First-principles data

Formula; Symmetry; Functional; Mean atoms-in-molecules (AIM) basin volume for Tl [Å3]; Mean atoms-in-molecules (AIM) basin volume for Hg [Å3]; Mean atoms-in-molecules (AIM) basin volume for In [Å3]; Mean atoms-in-molecules (AIM) basin volume for Cl [Å3]
InHg₂TlCl₄; P1, No. 1; r²SCAN+rVV10; 30.1; 34.2; 16.1; 30.0